In2O10Sr2Ta3 (No. 139) by r2SCAN+rVV10 => mass density 6.93 g/cc, energy relative to competing phases 74 meV atom⁻¹, cohesive energy per atom 6.57 eV atom⁻¹, N(E_F) 0.09 per eV per atom
AcCsO7Ta2 (No. 123) by DD-r2SCANH with spin-orbit coupling => calculated band gap E_g 5.04 eV
AlHfO9Sr3Ta (No. 158) by r²SCAN => cell volume per atom 12.5 Å³ per atom
Cu5Rb2Te5 (No. 63) by r²SCAN => net magnetic moment μ 0.00 μ_B/atom
FNa3S (No. 204) by r²SCAN => formation energy per atom -1.92 eV atom⁻¹
CsN30Y30 (No. 69) by GGA-PBEsol => formation energy per atom -1.75 eV atom⁻¹
Pd6SiYb2 (No. 166) by LDA => modulus of rigidity 38 GPa, Young modulus 104 GPa
Al3InP4 (No. 215) by r2SCANh => formation energy per atom -0.67 eV atom⁻¹
CaCoSc2SbI4 (R3m), compare: mixture by GGA-PBEsol => volume calculated with the PBEsol functional 30.82 Å³ per atom, PBEsol formation energy -1.202 eV atom⁻¹
Al2CdTe4 (No. 7) by HSE => valence-band N_v*K* at the HSE06 level 0.9, HSE06 hole effective mass along the lightest direction 0.47 m0, m_h* in the heaviest direction (HSE06) 1.06 m0, smallest HSE06-calculated vertical energy distance from the hole band to the next band near the VB edge 0.04 eV, assured p-type complexity factor at the HSE06 level 0.9, assured DOS mass m_d* for holes from HSE06 0.69 m0
Cr7N32SnTiZn23 (010) surface (No. 8), spin polarization neglected by r²SCAN => surface energy per unit area 1.84 J/m2
NaNbTe2 (11-20) surface (No. 160) by r2SCAN+rVV10 => ionization energy 4.24 eV
LiAgB2S4 (I-4), (121) surface by r²SCAN => surface energy per unit area 0.38 J/m2
Ni11Ru11Al20Te2 (P-4m2) by r²SCAN => formation energy per atom -0.60 eV atom⁻¹
BiO3Tl3 (No. 2) by r2SCAN+rVV10 => mass density 9.59 g/cc, energy relative to competing phases 66 meV atom⁻¹, cohesive energy per atom 3.45 eV atom⁻¹
BrCl2In (No. 66) by HSE => calculated direct gap E_g^dir 4.18 eV, calculated E_g (with SOC) 4.13 eV
Cd7Cu4Na (No. 127) by GGA-PBEsol => modulus of rigidity 19 GPa, Young modulus 52 GPa
Pt26Sc5Te10 (No. 82) by r²SCAN => net magnetic moment μ 0.00 μ_B/atom
K2Hg3S4 (Pbcn) by r2SCAN+rVV10 => net magnetic moment μ 0.00 μ_B/atom
AgS4SiTlZn (No. 82) by r2SCAN+rVV10 => formation energy per atom -0.64 eV atom⁻¹
AlLu2Ru (001) surface (No. 38) by r²SCAN => surface energy per unit area 1.09 J/m2
AgIn26As26I (R3m) by HSEsol => formation energy per atom -0.32 eV atom⁻¹
Gd3O4 (P-3m1) by r²SCAN => cell volume per atom 15.7 Å³ per atom
CuKPt4 (11-20) surface (No. 187) by r²SCAN => surface energy per unit area 1.32 J/m2
HfOSe (No. 129) by r2SCAN+rVV10 => net magnetic moment μ 0.00 μ_B/atom
SnTe5 (10-1) surface (No. 10) by r2SCAN+rVV10 => surface energy per unit area 0.37 J/m2
CoTe3 (100) surface (No. 204), slab: large by learned potential, on a structure that it relaxed and DFT didn't => MLIP adsorption energy of H (MLIP-relaxed structure, no DFT relaxation) 0.29 eV, MLIP adsorption energy of S (MLIP-relaxed structure, no DFT relaxation) 0.15 eV, ΔΔE_ads(H − S) with both relaxation and energies from a machine-learning interatomic potential and no DFT relaxation 0.14 eV
CaYGaGeO6 (P21) by DD-r2SCANH with spin-orbit coupling => E_g^dir − E_g (DD-r2SCANH) 0.10 eV
Ga7Hf10 (2-1-12) surface (No. 162) by r²SCAN => work function φ 4.12 eV
α-Ni2O4Si by r²SCAN => mass density 4.95 g/cc, energy relative to competing phases 6 meV atom⁻¹, cohesive energy per atom 5.58 eV atom⁻¹ [measured: density 4.917 g/cm³ (olivine, X-ray density)]
CsPt2Sn (No. 194) by r²SCAN => formation energy per atom -0.39 eV atom⁻¹
HNaO9S2Sr2 (No. 144) by GGA-PBEsol => mass density 3.43 g/cc, energy relative to competing phases 47 meV atom⁻¹